{"formula": "Ni-segregated Rh(111)/TiN(001) coincidence interface", "case": "one solute atom per 1.00 nm², matched at 16:11 surface cells, rotated by 4.3°, TiN strained by 2.4% and -0.8%", "xc": "r²SCAN", "remark": "not checked against measurements; an idealized interface, with no sites tried inside the TiN; the host has moments that may be an artifact", "free-surface segregation energy of a solute from a substitutional site in bulk Rh to the TiN fracture surface (negative if bound) [eV]": 1.95}